Simulation summary

| Compound | Case | Theory | Remark | Bader charge of C (ground state) [e] | Bader charge of C (with the core hole, counting its charge) [e] | Adsorbate's gain of Bader electrons with the core hole (which overstates the charge transfer) |
|---|---|---|---|---|---|---|
| α-cristobalite SiO2(101) surface with 4.9 single silanol groups per nm² | C atom (in a molecule with no bond to the surface; bonded to 2 H and 2 C; C-C 1.52 Å) of intact adsorbed butanal, coverage 0.61 per nm² | r2SCAN on r2SCAN+rVV10 geometries | at best metastable, as a reacted form is lower | 0.03 | -1.08 | 0.06 |